Calculated properties

| formula | method | remark | share of La atoms with coordination number 6 [%] | share of La atoms with coordination number 7 [%] | share of La atoms with coordination number 8 [%] | share of La atoms with coordination number 9 [%] |
|---|---|---|---|---|---|---|
| a-InLaO_x (In:La = 5:1) | r²SCAN | a learned potential made the glass; not checked against measurements | 8 | 42 | 40 | 10 |